Calculations on a bilayer of α-In2Se3 (fourfold side down) on α-In2Se3 (fourfold side up) midway between AcBbA BcCaB and AcBbA CaAbC stacking (atomic planes listed from the bottom, A/B/C for anions and a/b/c for cations) with optB86b-vdW (remark: not checked against measurements; a layer's own planes slip at some shifts, so it may keep its form only by symmetry; sensitive to the choice of valence shells) yield a ΔE relative to AcBbA BcCaB stacking of 20.89 meV per unit cell and an interlayer spacing d (between the facing atomic planes) of 3.167 angstrom.
Calculations on a bilayer of α-In2Se3-type Ga2S3 (fourfold side down) on α-In2Se3-type Ga2S3 (fourfold side up) in AcBbA AbBcA stacking (atomic planes listed from the bottom, A/B/C for anions and a/b/c for cations) with rev-vdW-DF2 (remark: not checked against measurements; sensitive to the choice of valence shells) yield a ΔE relative to AcBbA BcCaB stacking of 65.98 meV per unit cell and an interlayer spacing d (between the facing atomic planes) of 3.763 angstrom.